First-principles data

* FeSi-type PtAl, Si incorporated on the Pt sublattice, doped with 3.12% silicon: r²SCAN D(E) averaged from about 0.4 eV below to about 0.4 eV above E$_{F}$ 0.148 states/eV per atom
* V$_{3}$Co (Pm$\bar{3}$n, No. 223), As incorporated on the Co sublattice, 1/8 substitution: HISS (remark: doubtful: the average over energy may be far from the value at the Fermi level itself, and can even change the other way) D(E) averaged from about 0.4 eV below to about 0.4 eV above E$_{F}$ 0.543 states/eV per atom
* Ca$_{2}$AuAg (Fm$\bar{3}$m, No. 225), Cu incorporated on the Au sublattice, 1/8 substitution: HSE06 D(E) averaged from about 0.4 eV below to about 0.4 eV above E$_{F}$ 0.556 states/eV per atom
* La$_{8}$Sn$_{5}$Te (I$\bar{4}$, No. 82): PBEsol D(E) averaged from about 0.4 eV below to about 0.4 eV above E$_{F}$ 0.793 states/eV per atom
* Fe$_{2}$CrCSn (P4/mmm, No. 123), Mn incorporated on the Cr sublattice, doped with 25% manganese: HSE06 D(E) averaged from about 0.4 eV below to about 0.4 eV above E$_{F}$ 0.261 states/eV per atom, spin polarisation in the vicinity of the Fermi level -9.57 %, total spin magnetic moment of the cell 28.49 μ_B, maximum local spin moment 3.109 μ_B
* Hf2As (P31m), Pb substituting for As (site 1 of 2), 1 in 9: optPBE-vdW D(E) averaged from about 0.4 eV below to about 0.4 eV above E$_{F}$ 0.662 states/eV per atom
* MnFe$_{2}$Co$_{4}$Pd$_{2}$ (P3m1, No. 156): vdW-DF-C09 D(E) averaged from about 0.4 eV below to about 0.4 eV above E$_{F}$ 1.320 states/eV per atom, spin polarisation in the vicinity of the Fermi level -30.90 %, maximum local spin moment 2.660 μ_B
* Nb$_{6}$Mo$_{5}$Al (C2/m, No. 12): MS2 D(E) averaged from about 0.4 eV below to about 0.4 eV above E$_{F}$ 0.638 states/eV per atom